DFT results

rev-vdW-DF2 predicts that Cl(ads) on Mo(110) predosed with Cl to 8.9 atoms per nm² (surface cell area 1.12 nm²) has a d_min(Cl–Mo), adsorbate Cl to surface Mo of 2.50 Å.
rev-vdW-DF2 gives SiHCl₂ on a tetragonal MoSi₂(110) surface terminated by both Mo and Si atoms a d_min(Cl–Mo), adsorbate Cl to surface Mo of 2.67 Å, a d_min(Si–Mo), adsorbate Si to surface Mo of 2.52 Å, a shortest adsorbate-surface Si-Si bond length of 2.72 Å, a d(Cl–Si) in the adsorbate of 2.33 Å and a d(Si–H) in the adsorbate of 1.50 Å.